Calculated properties

Calculations on gaseous Mo(CH3O)3Cl with ωB97X-D3(BJ) yield a molecular dipole moment of 0.29 D.
With ωB97M-V without VV10//ωB97X-D3(BJ), we obtain for gaseous Co(vtms)(CO)2(NO) (name: dicarbonyl(nitrosyl)(vinyltrimethylsilane)cobalt) (remark: spin-contaminated) a molecular dipole moment of 2.34 D.
Calculations on gaseous SiCl(CH3)(NH2)2 with ωB97X-D3(BJ) yield a molecular dipole moment of 2.16 D.
With ωB97M-V without VV10//ωB97X-D3(BJ), we obtain for gaseous As(iPr)3 (name: triisopropylarsine) a molecular dipole moment of 1.10 D.
Calculations on gaseous PtH2(MeCp)(CH3) with ωB97X-D3(BJ) yield a molecular dipole moment of 2.11 D.
With scalar-relativistic r²SCAN, we obtain for the Hf + Tl system (two neutral atoms in free space) (lowest electronic state found, positive when Tl carries the partial positive charge) a μ(R = 1 Å) of -4.66 D, a μ(R = 1.1 Å) of -0.16 D, a μ(R = 1.2 Å) of -0.78 D, a μ(R = 1.3 Å) of -1.38 D, a μ(R = 1.4 Å) of -1.78 D and a μ(R = 1.5 Å) of -1.91 D.
With ωB97M-V without VV10//ωB97X-D3(BJ), we obtain for gaseous Hf(NMe2)3(OAc) (name: (acetato)tris(dimethylamido)hafnium) a molecular dipole moment of 0.95 D.
With ωB97X-D3(BJ), we obtain for gaseous NbH(SiH3)2Cp2 a molecular dipole moment of 4.44 D.
With ωB97X-D3(BJ), we obtain for gaseous W(OH)Cl4F a molecular dipole moment of 3.12 D.
With ωB97X-D3(BJ), we obtain for gaseous MoH(Si(OSiH3)3)(MeCp)(CO)(NO) a molecular dipole moment of 3.97 D.
Calculations on gaseous WH2CpBr with ωB97X-D3(BJ) yield a molecular dipole moment of 3.13 D.
With ωB97X-D3(BJ), we obtain for gaseous W(OH)4Cl a molecular dipole moment of 0.44 D.
With ωB97X-D3(BJ), we obtain for gaseous Co(SiClF2)Cl (remark: a ground state's spin is unsure) a molecular dipole moment of 0.88 D.
Calculations on gaseous Pt(SiF2CH3)(MeCp)(CH3)2 with ωB97X-D3(BJ) yield a molecular dipole moment of 4.10 D.
With ωB97X-D3(BJ), we obtain for gaseous Sc(SiClF2)Cp2 a molecular dipole moment of 4.08 D.
With ωB97X-D3(BJ), we obtain for gaseous MoO(CH3)4 a molecular dipole moment of 2.45 D.
Calculations on gaseous RuH(CH3O)(cod)(CO)2 (cod: 1,5-cyclooctadiene) with ωB97X-D3(BJ) yield a molecular dipole moment of 4.54 D.
With ωB97X-D3(BJ), we obtain for gaseous Co(OC6H5)Cp (remark: a ground state's spin is unsure) a molecular dipole moment of 2.99 D.
Calculations on gaseous MnCp(CO)(SMe2) (name: carbonyl(cyclopentadienyl)(dimethyl sulfide)manganese) with ωB97M-V without VV10//ωB97X-D3(BJ) yield a molecular dipole moment of 4.58 D.
Calculations on gaseous Mg(EtCp)F (name: (ethylcyclopentadienyl)fluoromagnesium) with ωB97M-V without VV10//ωB97X-D3(BJ) yield a molecular dipole moment of 2.87 D.
Calculations on gaseous Pr(C13H23)3 (C13H23 has SMILES C=C(C=C([CH2-])C(C)(C)C)C(C)(C)C) (from the crystal with space group P-1, 2 formula units per primitive cell) with rev-vdW-DF2 yield a molecular dipole moment of 0.04 D and a ⟨Pr–C⟩ of 2.859 angstrom.
With ωB97X-D3(BJ), we obtain for gaseous Ti(OH)3F a molecular dipole moment of 3.56 D.
With ωB97X-D3(BJ), we obtain for gaseous MoO(CH3)2Cl2 a molecular dipole moment of 2.00 D.
Calculations on gaseous B3S3Br3 (SMILES BrB1SB(Br)SB(Br)S1) (from the crystal with space group P21/c, 4 formula units per primitive cell) with rev-vdW-DF2 yield a molecular dipole moment of 0.01 D, a lowest harmonic vibrational frequency of 52 cm⁻¹, a ⟨B–Br⟩ of 1.930 angstrom and a ⟨B–S⟩ of 1.803 angstrom.